Relaxed structures from a DFT study of interstitial H near the interface of SiO2 on Si(001)

They can include metastable forms and reference structures, such as a clean host or a free molecule. Learned potentials proposed many of the starting structures, and made any amorphous part.

A periodic cell (H7O86Si166, charge +1), relaxed in r2SCAN:
259
Lattice="12.1738 0 0 0 12.1738 0 -0.3008 0.1299 29.8115" pbc="T T T"
O 0.971 8.331 0.001
O 5.973 6.075 0.104
Si 9.358 11.253 0.112
O 3.809 1.391 0.216
Si 2.466 8.952 0.404
Si 2.258 0.929 0.539
O 10.413 10.087 0.475
Si 4.486 5.558 0.641
Si 11.731 7.681 0.628
Si 7.113 10.57 0.626
Si 5.288 1.925 0.697
Si 11.905 3.911 0.727
Si 7.462 6.623 0.669
Si 9.558 3.285 0.887
O 9.881 0.3 1.023
Si 2.32 10.986 1.677
Si 3.518 7.344 1.826
Si 6.111 0.082 1.922
Si 1.111 2.438 1.948
Si 7.201 8.593 1.93
Si 10.906 9.434 1.919
Si 8.412 4.968 2.031
Si 12.1 5.87 1.978
Si 4.82 3.739 2.07
Si 9.658 1.399 2.218
Si 4.17 11.563 3.142
Si 5.324 8.013 3.239
Si 0.511 10.422 3.159
Si 2.915 3.145 3.312
Si 1.761 6.644 3.255
Si 9.037 9.096 3.327
Si 7.8 0.692 3.432
Si 11.578 1.789 3.449
Si 6.641 4.287 3.408
Si 10.245 5.558 3.381
Si 1.119 8.553 4.537
Si 3.539 1.223 4.557
Si 5.988 6.182 4.639
Si 4.746 9.807 4.625
Si 10.871 3.684 4.692
Si 2.357 4.922 4.718
Si 8.436 10.963 4.666
Si 12.12 12.113 4.719
Si 7.199 2.485 4.786
Si 9.646 7.346 4.756
Si 1.774 0.612 6.013
Si 5.324 1.837 6.015
Si 0.515 4.31 6.044
Si 4.193 5.534 6.032
Si 11.516 7.974 6.013
Si 2.923 9.159 5.967
Si 6.588 10.37 6.007
Si 10.255 11.559 6.042
Si 9.058 3.076 6.075
Si 7.794 6.738 6.055
Si 9.66 1.23 7.392
Si 1.135 2.457 7.363
Si 4.762 3.68 7.371
Si 8.42 4.906 7.41
Si 12.094 6.14 7.387
Si 3.558 7.358 7.374
Si 7.194 8.56 7.406
Si 10.87 9.757 7.413
Si 2.349 10.968 7.376
Si 5.976 12.196 7.373
Si 7.811 0.64 8.727
Si 11.484 1.859 8.736
Si 2.947 3.082 8.735
Si 6.581 4.278 8.745
Si 10.263 5.525 8.743
Si 1.745 6.731 8.746
Si 4.162 11.573 8.743
Si 5.377 7.94 8.766
Si 9.033 9.144 8.764
Si 0.522 10.394 8.752
Si -0.087 0.053 10.109
Si 3.552 1.248 10.085
Si 7.205 2.463 10.096
Si 10.886 3.693 10.098
Si 2.363 4.901 10.108
Si 5.973 6.091 10.13
Si 9.625 7.306 10.131
Si 1.115 8.553 10.093
Si 4.774 9.768 10.116
Si 8.42 10.995 10.091
Si 5.376 1.844 11.447
Si 9.028 3.121 11.436
Si 2.94 9.136 11.448
Si 10.244 11.624 11.443
Si 1.734 0.662 11.471
Si 0.556 4.28 11.466
Si 4.157 5.492 11.523
Si 7.802 6.677 11.501
Si 11.469 7.923 11.454
Si 6.601 10.392 11.459
Si 9.62 1.305 12.773
Si -0.047 6.098 12.81
Si 7.177 8.543 12.783
Si 10.809 9.764 12.764
Si 2.329 10.973 12.767
Si 5.989 12.22 12.825
Si 1.176 2.479 12.883
Si 4.795 3.632 12.858
Si 8.43 4.866 12.915
Si 3.524 7.346 12.86
Si 11.42 1.97 14.14
Si 8.975 9.183 14.124
Si 0.507 10.29 14.077
Si 4.146 11.524 14.138
Si 7.814 0.745 14.168
Si 10.34 5.517 14.185
Si 1.727 6.682 14.248
Si 5.373 7.965 14.17
Si 3.026 3.021 14.3
Si 6.57 4.225 14.285
Si 11.792 12.122 15.218
Si 9.706 7.397 15.45
Si 8.318 11.042 15.436
Si 5.973 6.157 15.505
Si 3.704 1.119 15.618
Si 10.905 3.727 15.647
Si 2.5 4.893 15.627
Si 1.03 8.518 15.569
Si 4.775 9.761 15.565
Si 7.166 2.4 15.755
H 0.84 0.41 16.093
Si 7.934 6.59 16.674
Si 2.836 9.277 16.811
Si 6.419 10.921 16.817
Si 10.2 11.408 16.754
Si 8.887 3.56 16.913
Si 0.675 4.31 16.935
Si 11.238 8.449 16.905
Si 2.111 0.125 17.018
Si 4.316 5.547 17.038
Si 5.591 1.071 17.056
O 8.279 5.064 17.157
O 10.748 9.961 17.271
O 2.3 10.748 17.335
O 0.407 5.753 17.636
H 4.811 4.308 17.709
H 10.04 0.162 17.901
O 7.847 7.631 17.927
O 1.018 3.28 18.161
O 3.065 8.367 18.16
O 6.883 10.158 18.203
O 1.431 0.724 18.339
O 9.236 3.1 18.445
O 11.354 7.834 18.409
Si 4.153 7.265 18.683
Si 7.028 8.671 18.846
Si 11.71 6.334 18.869
O 10.362 5.468 18.992
O 5.534 8.069 18.975
Si 1.63 2.138 19.119
Si 4.628 1.41 19.253
O 3.239 2.304 19.284
Si 9.67 4.15 19.618
O 4.285 12.077 19.793
O 5.658 2.163 20.237
O 0.416 6.313 20.2
O 3.718 6.698 20.158
O 7.839 8.815 20.228
O 0.812 2.02 20.499
O 10.778 3.428 20.506
O 8.398 4.638 20.453
H 2.137 11.019 20.617
O 6.067 5.712 20.82
O 10.614 0.882 21.145
O 8.027 1.486 21.093
H 2.424 7.929 21.108
O 8.735 11.154 21.116
Si 3.468 11.415 21.069
Si 11.544 2.217 21.22
Si 4.71 6.358 21.424
Si 8.139 9.711 21.548
Si 6.588 2.044 21.561
Si 7.278 4.937 21.557
Si 9.132 0.444 21.659
Si 0.546 6.932 21.688
O 4.243 10.127 21.661
O 1.728 8.028 21.767
O 11.331 7.648 22.073
O 3.37 0.375 22.218
O 6.761 3.529 22.175
O 5.074 7.723 22.193
O 6.741 9.842 22.332
O 4.003 5.26 22.365
O 9.218 9.047 22.525
Si 5.251 9.28 22.593
O 5.887 1.077 22.664
O 11.773 2.668 22.75
O 0.788 5.663 22.66
O 7.788 5.876 22.772
Si 4.359 1.147 23.235
O 3.925 2.696 23.183
O 9.966 4.588 23.216
Si 10.408 8.247 23.242
O 9.039 0.525 23.271
Si 3.878 4.237 23.617
Si 10.988 3.526 23.881
Si 8.957 5.673 23.878
O 9.748 7.055 24.127
Si 1.075 5.303 24.203
O 11.304 9.164 24.234
O 4.981 9.445 24.188
O 2.449 4.484 24.316
O 11.305 0.252 24.464
Si 9.85 0.936 24.601
O 4.259 0.458 24.7
O 5.045 4.516 24.71
O 10.078 2.528 24.761
O -0.103 4.335 24.766
O 1.145 6.672 25.041
O 1.707 12.005 24.969
O 4.813 7.062 25.122
O 8.374 5.126 25.271
Si 5.437 8.518 25.445
O 7.065 8.504 25.589
Si 0.228 12.172 25.611
Si 3.092 0.112 25.775
Si 11.184 9.395 25.845
O 9.061 0.439 25.895
Si 4.945 5.64 25.875
O 9.589 9.443 26.094
O -0.24 10.769 26.309
Si 1.118 7.388 26.489
O 2.263 8.532 26.505
O 0.318 1.338 26.561
O 11.864 8.15 26.645
Si 8.073 9.27 26.612
O 2.915 1.408 26.739
O 3.314 11.015 26.743
Si 7.741 5.083 26.751
O 3.667 5.289 26.777
O 6.278 5.768 26.768
O 7.448 10.752 26.817
O 4.822 8.982 26.874
O 7.442 3.56 27.182
Si 8.269 12.097 27.183
Si 3.328 9.485 27.258
Si 1.558 1.944 27.457
O 1.749 3.565 27.612
O 1.374 6.223 27.605
O 7.258 1.039 27.747
Si 2.47 5.023 27.819
O 8.735 5.87 27.765
O 8.168 8.468 28.011
Si 7.274 2.518 28.397
O 9.316 11.738 28.362
Si 8.739 7.155 28.787
O 3.028 9.381 28.849
O 1.265 1.226 28.883
H -0.165 4.278 29.13
O 5.884 2.614 29.241
H 6.024 10.483 29.195
O 8.553 2.792 29.342
O 3.153 5.159 29.284
O 10.268 7.427 29.319

A periodic cell (H7O86Si166, charge -1), relaxed in r2SCAN:
259
Lattice="12.1738 0 0 0 12.1738 0 -0.3008 0.1299 29.8115" pbc="T T T"
O 5.981 6.086 0.096
Si 9.364 11.258 0.115
O 3.816 1.398 0.208
Si 2.469 8.958 0.399
Si 2.267 0.932 0.54
O 10.422 10.098 0.478
Si 4.492 5.566 0.634
Si 11.735 7.689 0.633
Si 7.119 10.578 0.628
Si 5.294 1.93 0.7
Si 11.913 3.919 0.725
Si 7.464 6.634 0.679
Si 9.566 3.295 0.891
O 9.884 0.317 1.01
Si 2.329 10.99 1.677
Si 3.524 7.351 1.821
Si 6.118 0.09 1.925
Si 1.12 2.445 1.944
Si 7.206 8.604 1.936
Si 10.914 9.442 1.925
Si 8.418 4.976 2.032
Si 12.107 5.877 1.978
Si 4.827 3.749 2.065
Si 9.667 1.407 2.218
Si 4.177 11.571 3.146
Si 5.327 8.021 3.242
Si 0.52 10.429 3.161
Si 2.923 3.154 3.31
Si 1.769 6.652 3.256
Si 9.045 9.105 3.331
Si 7.809 0.701 3.433
Si 11.586 1.794 3.447
Si 6.647 4.296 3.408
Si 10.252 5.566 3.383
Si 1.126 8.56 4.54
Si 3.549 1.234 4.558
Si 5.995 6.19 4.641
Si 4.753 9.816 4.629
Si 10.879 3.69 4.691
Si 2.367 4.929 4.72
Si 8.445 10.974 4.668
Si -0.045 12.121 4.72
Si 7.207 2.494 4.787
Si 9.654 7.353 4.758
Si 1.783 0.624 6.013
Si 5.333 1.847 6.019
Si 0.522 4.319 6.045
Si 4.203 5.54 6.037
Si 11.523 7.982 6.017
Si 2.929 9.169 5.97
Si 6.597 10.381 6.01
Si 10.264 11.569 6.046
Si 9.066 3.084 6.077
Si 7.803 6.746 6.058
Si 5.987 0.034 7.378
Si 9.671 1.241 7.397
Si 1.142 2.467 7.366
Si 4.775 3.688 7.383
Si 8.429 4.914 7.413
Si 12.098 6.147 7.39
Si 3.565 7.366 7.374
Si 7.206 8.571 7.407
Si 10.878 9.767 7.417
Si 2.357 10.981 7.375
Si 7.824 0.652 8.734
Si 11.493 1.873 8.744
Si 2.952 3.092 8.741
Si 1.75 6.741 8.743
Si 4.171 11.585 8.742
Si 6.598 4.285 8.758
Si 10.268 5.533 8.751
Si 5.387 7.949 8.761
Si 9.043 9.152 8.772
Si 0.531 10.41 8.751
Si -0.078 0.067 10.114
Si 3.557 1.254 10.09
Si 7.236 2.474 10.116
Si 10.894 3.704 10.112
Si 2.359 4.913 10.109
Si 5.987 6.109 10.131
Si 9.632 7.314 10.14
Si 1.115 8.564 10.084
Si 4.782 9.776 10.109
Si 8.437 11.007 10.098
Si 5.389 1.857 11.44
Si 2.943 9.149 11.431
Si 1.74 0.674 11.483
Si 9.056 3.13 11.476
Si 0.556 4.309 11.48
Si 4.161 5.509 11.506
Si 7.814 6.674 11.518
Si 11.481 7.927 11.455
Si 6.608 10.405 11.455
Si 10.257 11.64 11.457
Si 5.997 0.061 12.822
Si 9.679 1.316 12.818
Si 4.802 3.654 12.836
Si -0.099 6.105 12.833
Si 3.514 7.356 12.845
Si 7.188 8.559 12.78
Si 10.831 9.772 12.758
Si 2.323 10.964 12.764
Si 1.175 2.503 12.886
Si 8.492 4.894 12.949
Si 5.36 7.991 14.147
Si 8.989 9.211 14.114
Si 0.505 10.292 14.094
Si 4.137 11.559 14.119
Si 7.823 0.769 14.159
Si 11.51 1.868 14.203
Si 1.715 6.688 14.231
Si 3.048 3.021 14.274
Si 6.579 4.247 14.251
Si 10.404 5.381 14.289
Si 9.732 7.37 15.35
Si 8.368 11.083 15.426
Si -0.101 12.115 15.406
Si 5.971 6.181 15.471
Si 4.762 9.789 15.541
Si 3.578 1.105 15.613
Si 2.487 4.894 15.585
Si 1.046 8.519 15.567
Si 7.117 2.418 15.732
Si 10.995 3.216 16.067
Si 7.957 6.62 16.598
Si 10.282 11.415 16.73
Si 1.764 0.115 16.794
Si 2.819 9.366 16.821
Si 6.438 10.93 16.759
Si 8.826 3.55 16.936
Si 11.21 8.419 16.852
Si 5.529 1.045 16.977
H 11.158 2.003 17.017
Si 0.733 4.277 16.988
Si 4.295 5.584 16.99
O 8.299 5.096 17.079
O 10.698 9.913 17.233
O 2.319 10.838 17.333
O 0.395 5.763 17.581
H 4.789 4.367 17.706
O 7.856 7.642 17.875
H 10.035 12.24 17.938
O 1.294 0.826 18.182
O 3.079 8.446 18.173
O 6.875 10.165 18.164
O 1.257 3.456 18.316
O 11.29 7.799 18.369
O 8.97 3.136 18.528
Si 4.146 7.304 18.636
Si 11.678 6.305 18.807
Si 7.033 8.677 18.788
O 10.358 5.399 18.949
O 5.548 8.062 18.964
Si 1.652 2.103 19.088
Si 4.675 1.31 19.209
O 3.255 2.113 19.346
Si 9.617 4.136 19.623
O 4.444 11.978 19.826
O 3.717 6.718 20.122
O 5.703 2.114 20.18
O 0.365 6.3 20.161
O 7.838 8.812 20.186
O 10.738 3.341 20.437
O 0.808 1.956 20.47
H 2.179 11.045 20.53
O 8.472 4.732 20.571
O 6.075 5.73 20.813
H 2.39 7.933 21.042
Si 3.507 11.385 21.033
O 8.063 1.514 21.131
O 8.689 11.155 21.104
O 10.626 0.825 21.177
Si 11.544 2.173 21.169
Si 4.694 6.354 21.382
Si 6.591 2.041 21.523
Si 8.115 9.698 21.507
Si 7.264 4.956 21.582
Si 0.521 6.922 21.634
Si 9.13 0.423 21.662
O 1.703 8.017 21.713
O 4.189 10.073 21.688
O 6.724 3.532 22.139
O 11.316 7.639 22.061
O 3.385 0.341 22.194
O 5.046 7.685 22.218
O 3.989 5.232 22.308
O 6.717 9.804 22.304
O 9.201 9.049 22.497
O 5.893 1.084 22.643
O 0.781 5.664 22.623
Si 5.231 9.246 22.587
O 11.764 2.68 22.693
O 7.717 5.863 22.85
Si 4.361 1.133 23.199
O 3.904 2.677 23.167
O 9.955 4.609 23.196
Si 10.388 8.249 23.214
O 9.032 0.463 23.283
Si 3.871 4.226 23.569
Si 10.981 3.528 23.824
Si 8.947 5.676 23.885
O 9.727 7.068 24.116
Si 1.071 5.299 24.159
O 11.286 9.169 24.211
O 4.991 9.433 24.189
O 2.45 4.488 24.282
O 11.316 0.26 24.454
Si 9.853 0.929 24.582
O 4.265 0.454 24.677
O 10.069 2.526 24.704
O -0.106 4.326 24.722
O 5.041 4.515 24.663
O 1.145 6.663 25.011
O 1.712 12.003 24.954
O 4.808 7.056 25.125
O 8.431 5.114 25.3
Si 5.442 8.508 25.444
O 7.07 8.494 25.597
Si 0.236 12.169 25.598
Si 4.949 5.62 25.843
Si 11.188 9.388 25.821
Si 3.103 12.281 25.751
O 9.091 0.458 25.905
O 9.597 9.435 26.096
O -0.233 10.761 26.288
Si 1.128 7.378 26.457
O 2.273 8.522 26.482
O 0.329 1.327 26.558
O 11.876 8.143 26.616
Si 8.079 9.27 26.61
O 2.925 1.397 26.726
O 6.285 5.746 26.733
O 3.321 11.007 26.718
Si 7.754 5.077 26.757
O 3.682 5.252 26.755
O 7.463 10.759 26.798
O 4.828 8.975 26.874
O 7.453 3.554 27.187
Si 3.331 9.48 27.244
Si 8.286 12.099 27.178
Si 1.572 1.932 27.452
O 1.761 3.553 27.609
O 1.39 6.212 27.573
O 7.271 1.036 27.749
Si 2.484 5.013 27.802
O 8.722 5.875 27.786
O 8.17 8.477 28.014
Si 7.285 2.514 28.403
O 9.325 11.73 28.36
Si 8.737 7.166 28.801
O 3.019 9.385 28.831
O 1.279 1.214 28.877
H -0.162 4.288 29.127
O 5.892 2.611 29.237
H 6.037 10.493 29.192
O 8.563 2.793 29.345
O 3.166 5.17 29.264
O 10.271 7.439 29.318
O 0.672 8.467 29.807

A periodic cell (H7O86Si166, net moment 1 μB), relaxed in r2SCAN:
259
Lattice="12.1738 0 0 0 12.1738 0 -0.3008 0.1299 29.8115" pbc="T T T"
O 5.978 6.07 0.102
Si 9.354 11.247 0.123
O 3.81 1.393 0.21
Si 2.464 8.952 0.401
Si 2.261 0.924 0.538
O 10.41 10.079 0.474
Si 4.49 5.552 0.638
Si 11.73 7.677 0.625
Si 7.109 10.566 0.63
Si 5.288 1.927 0.694
Si 11.904 3.908 0.724
Si 7.465 6.614 0.674
Si 9.558 3.279 0.891
O 9.884 0.292 1.031
Si 2.32 10.983 1.677
Si 3.516 7.34 1.818
Si 6.11 0.083 1.921
Si 1.111 2.436 1.944
Si 7.201 8.588 1.929
Si 10.905 9.428 1.92
Si 8.412 4.961 2.034
Si 12.099 5.868 1.975
Si 4.82 3.737 2.07
Si 9.659 1.396 2.223
Si 4.168 11.565 3.141
Si 5.321 8.01 3.236
Si 0.509 10.422 3.156
Si 2.912 3.145 3.31
Si 1.759 6.643 3.252
Si 9.035 9.096 3.327
Si 7.797 0.694 3.433
Si 11.579 1.79 3.449
Si 6.639 4.285 3.41
Si 10.245 5.558 3.381
Si 1.115 8.553 4.533
Si 3.536 1.224 4.556
Si 5.984 6.181 4.637
Si 4.743 9.806 4.621
Si 10.869 3.685 4.691
Si 2.354 4.921 4.716
Si 8.434 10.965 4.665
Si 12.118 12.113 4.716
Si 7.196 2.484 4.788
Si 9.643 7.346 4.755
Si 1.771 0.615 6.011
Si 5.319 1.838 6.016
Si 0.511 4.313 6.044
Si 4.19 5.534 6.032
Si 11.513 7.977 6.011
Si 2.918 9.162 5.962
Si 6.584 10.372 6.003
Si 10.253 11.562 6.04
Si 9.056 3.079 6.075
Si 7.79 6.739 6.052
Si 9.66 1.235 7.39
Si 1.131 2.46 7.362
Si 4.76 3.681 7.374
Si 8.414 4.909 7.409
Si 12.087 6.143 7.386
Si 3.549 7.361 7.367
Si 7.188 8.562 7.399
Si 10.867 9.761 7.41
Si 2.345 10.971 7.372
Si 5.971 12.197 7.371
Si 7.809 0.644 8.719
Si 11.483 1.863 8.738
Si 2.941 3.085 8.736
Si 6.58 4.28 8.749
Si 10.255 5.531 8.743
Si 1.737 6.734 8.742
Si 0.518 10.4 8.749
Si 4.156 11.579 8.742
Si 5.365 7.949 8.755
Si 9.027 9.147 8.757
Si -0.089 0.058 10.111
Si 3.545 1.251 10.087
Si 7.213 2.462 10.096
Si 10.884 3.701 10.097
Si 2.353 4.907 10.105
Si 5.955 6.104 10.116
Si 9.618 7.314 10.129
Si 1.109 8.558 10.087
Si 4.764 9.772 10.112
Si 8.416 10.999 10.08
Si 5.376 1.853 11.438
Si 9.041 3.109 11.442
Si 11.463 7.937 11.449
Si 2.929 9.144 11.445
Si 6.594 10.411 11.447
Si 10.237 11.619 11.435
Si 1.73 0.665 11.481
Si 0.551 4.286 11.47
Si 4.143 5.507 11.517
Si 7.776 6.697 11.484
Si 5.976 0.057 12.821
Si 9.644 1.289 12.784
Si 4.782 3.646 12.837
Si -0.053 6.115 12.804
Si 7.16 8.567 12.775
Si 10.816 9.772 12.765
Si 2.313 10.967 12.775
Si 1.158 2.487 12.889
Si 8.396 4.875 12.874
Si 3.503 7.354 12.863
Si 10.293 5.542 14.124
Si 8.968 9.203 14.108
Si 0.479 10.334 14.101
Si 4.128 11.555 14.134
Si 7.807 0.76 14.152
Si 11.448 1.882 14.172
Si 5.353 8.002 14.161
Si 3.037 2.992 14.277
Si 6.552 4.243 14.266
Si 1.703 6.715 14.27
Si 9.717 7.414 15.421
Si 8.361 11.076 15.418
Si -0.126 12.166 15.426
Si 10.745 3.695 15.503
Si 2.588 4.913 15.549
Si 6.026 6.208 15.464
Si 3.58 1.1 15.633
Si 1.046 8.572 15.591
Si 4.758 9.797 15.569
Si 7.102 2.399 15.742
H 11.893 3.995 16.394
Si 7.96 6.607 16.654
Si 10.257 11.44 16.727
Si 1.749 0.157 16.81
Si 6.451 10.927 16.773
Si 8.819 3.558 16.879
Si 11.231 8.466 16.883
Si 2.815 9.405 16.862
Si 5.532 1.03 16.995
Si 4.365 5.639 17.009
O 8.268 5.08 17.166
O 10.706 9.957 17.266
O 2.29 10.878 17.368
H 4.866 4.408 17.697
Si 1.77 4.754 17.683
O 0.618 5.893 17.723
H 10.003 0.148 17.897
O 7.839 7.634 17.916
O 1.23 0.918 18.155
O 3.07 8.463 18.196
O 6.932 10.183 18.172
O 9.232 3.079 18.394
O 11.273 7.811 18.38
O 1.252 3.497 18.572
Si 4.169 7.344 18.665
Si 7.049 8.702 18.825
O 10.488 5.369 18.926
Si 11.748 6.358 18.867
O 5.542 8.148 18.999
Si 4.714 1.253 19.239
Si 1.669 2.063 19.195
O 3.275 2.025 19.374
Si 9.736 4.091 19.566
O 4.505 11.917 19.844
O 3.756 6.73 20.139
O 5.726 2.087 20.19
O 0.394 6.389 20.236
O 7.862 8.815 20.215
O 8.498 4.644 20.431
O 10.807 3.306 20.454
H 2.207 11.06 20.525
O 0.843 1.847 20.566
O 6.125 5.719 20.762
Si 3.539 11.351 21.048
O 8.085 1.489 21.117
O 8.718 11.139 21.136
O 10.641 0.799 21.216
Si 11.571 2.132 21.231
H 2.426 7.985 21.185
Si 4.756 6.336 21.376
Si 6.625 2.034 21.532
Si 7.337 4.936 21.495
Si 8.117 9.697 21.547
Si 9.141 0.41 21.692
Si 0.531 6.971 21.727
O 4.165 10.009 21.696
O 1.735 8.037 21.854
O 6.785 3.538 22.103
O 11.317 7.693 22.099
O 3.443 0.318 22.196
O 5.119 7.656 22.226
O 4.049 5.208 22.289
O 6.702 9.836 22.301
O 9.167 9.039 22.565
Si 5.24 9.223 22.599
O 5.929 1.101 22.671
O 11.784 2.654 22.745
O 0.745 5.677 22.673
O 7.823 5.862 22.736
Si 4.391 1.13 23.215
O 3.918 2.669 23.162
O 9.995 4.586 23.223
O 9.022 0.484 23.305
Si 10.378 8.259 23.267
Si 3.896 4.22 23.564
Si 11.007 3.509 23.876
Si 8.966 5.661 23.866
O 9.744 7.047 24.145
Si 1.081 5.294 24.197
O 4.995 9.414 24.197
O 2.471 4.5 24.259
O 11.277 9.177 24.258
O 11.305 0.236 24.474
Si 9.851 0.923 24.612
O 4.271 0.454 24.689
O 5.051 4.505 24.671
O 10.085 2.516 24.752
O -0.074 4.301 24.769
O 1.711 11.996 24.966
O 1.152 6.652 25.052
O 4.808 7.044 25.134
O 8.364 5.111 25.252
Si 5.444 8.494 25.458
O 7.072 8.484 25.61
Si 0.235 12.162 25.614
Si 3.104 12.28 25.761
O 9.074 0.446 25.921
Si 4.941 5.608 25.854
Si 11.185 9.392 25.869
O 9.594 9.434 26.14
O -0.23 10.763 26.327
Si 1.127 7.378 26.493
O 2.27 8.525 26.501
O 0.324 1.329 26.559
Si 8.069 9.264 26.633
O 2.921 1.398 26.732
Si 7.742 5.071 26.736
O 11.875 8.141 26.653
O 3.329 11.007 26.727
O 3.663 5.242 26.752
O 6.268 5.73 26.758
O 7.446 10.75 26.816
O 4.828 8.967 26.884
O 7.465 3.547 27.179
Si 8.266 12.093 27.193
Si 3.334 9.481 27.255
Si 1.566 1.931 27.456
O 1.749 3.551 27.616
O 1.39 6.215 27.611
O 8.727 5.879 27.745
O 7.25 1.031 27.755
Si 2.477 5.006 27.813
O 8.15 8.471 28.037
Si 7.276 2.513 28.399
O 9.309 11.732 28.372
Si 8.734 7.148 28.789
O 3.023 9.387 28.843
O 1.272 1.208 28.878
H -0.172 4.277 29.126
O 5.883 2.62 29.236
H 6.027 10.484 29.194
O 8.553 2.782 29.347
O 3.171 5.147 29.271
O 10.267 7.421 29.312
O 0.667 8.46 29.807
